Calculated properties

- ruthenium (11-23) grain boundary co-doped with sulfur (interstitial site 2) and phosphorus (tight substitutional site): DFT-r2SCAN excess volume 1.05 Å, specific grain boundary resistance 1.008 fΩ m²
- Ru (31-40) grain boundary with C at interstitial site 2: DFT-r2SCAN excess volume 0.440 Å, specific grain boundary resistance 0.831 fΩ m²
- a Σ5(310) grain boundary in Mo with Cl in hole 1 and S in hole 2: DFT-r2SCAN excess volume 2.38 Å, specific grain boundary resistance 5.188 fΩ m²
- Σ5(310) boundary in molybdenum with S occupying interstice 1 and P occupying interstice 2: DFT-r2SCAN excess volume 1.72 Å, specific grain boundary resistance 1.601 fΩ m²
- coincidence site lattice boundary in copper (Σ27, (115) boundary plane): DFT-r2SCAN excess volume 0.174 Å, specific grain boundary resistance 0.082 fΩ m²
- B-doped Ir Σ3(111) grain boundary (interstitial site 1, 2-fold supercell): DFT-r2SCAN excess volume 0.630 Å, specific grain boundary resistance 0.45 fΩ m²
- Ru (21-30) grain boundary with O at interstitial site 2: DFT-r2SCAN excess volume 0.423 Å, specific grain boundary resistance 0.779 fΩ m²
- Σ5(210) grain boundary in copper with the host atom at the large-volume site replaced by oxygen and the one at the small-volume site removed: DFT-r2SCAN excess volume 0.753 Å, specific grain boundary resistance 1.251 fΩ m²
- a Σ17(410) grain boundary in Cu with C in hole 1 and C for its roomy atom and O for its tight atom: DFT-r2SCAN excess volume 1.30 Å, specific grain boundary resistance 1.271 fΩ m²
- (20-23) ruthenium grain boundary with the atom at the spacious site removed: DFT-r2SCAN excess volume 0.548 Å, specific grain boundary resistance 0.697 fΩ m²
- Σ = 9 (114) CSL boundary in molybdenum with S inserted at interstitial position 1 and a second S in place of the tightly packed Mo atom: DFT-r2SCAN excess volume 1.68 Å, specific grain boundary resistance 1.440 fΩ m²
- N-doped Ir Σ3(111) grain boundary (interstitial site 1, 2-fold supercell): DFT-r2SCAN excess volume 0.806 Å, specific grain boundary resistance 0.834 fΩ m²
- a Σ13(510) grain boundary in W with S in hole 1: DFT-r2SCAN excess volume 0.567 Å, specific grain boundary resistance 1.406 fΩ m²
- Cu Σ5(310) grain boundary with C at interstitial site 2: DFT-r2SCAN excess volume 0.431 Å, specific grain boundary resistance 0.616 fΩ m²
- Σ17(334) grain boundary in Mo with a vacancy at the tight site: DFT-r2SCAN excess volume 0.218 Å, specific grain boundary resistance 0.724 fΩ m²
- Σ17(410) Mo grain boundary co-doped with C (interstitial, site 1) and S (substitutional, tight site): DFT-r2SCAN excess volume 0.579 Å, specific grain boundary resistance 1.031 fΩ m²
- a Σ3(112) grain boundary in Ir with F in hole 1: DFT-r2SCAN excess volume 0.795 Å, specific grain boundary resistance 0.697 fΩ m²
- a Σ9(114) grain boundary in Mo with C in hole 1: DFT-r2SCAN excess volume 0.436 Å, specific grain boundary resistance 1.107 fΩ m²
- a Σ9(221) grain boundary in Rh with B in hole 1 and C in hole 2 and S in hole 3: DFT-r2SCAN excess volume 1.34 Å, specific grain boundary resistance 0.819 fΩ m²
- a Σ17(410) grain boundary in Cu with its roomy atom taken out and S for its tight atom: DFT-r2SCAN excess volume 1.33 Å, specific grain boundary resistance 0.739 fΩ m²
- Σ11(113) Rh grain boundary with B segregated to interstitial site 1: DFT-r2SCAN excess volume 0.485 Å, specific grain boundary resistance 0.352 fΩ m²
- a (10-15) grain boundary in Ru with O in hole 1 and C for its roomy atom and S for its tight atom: DFT-r2SCAN excess volume 1.07 Å, specific grain boundary resistance 0.948 fΩ m²
- Σ3(112) grain boundary of tungsten with solute Cl in interstice 1: DFT-r2SCAN excess volume 1.42 Å, specific grain boundary resistance 2.218 fΩ m²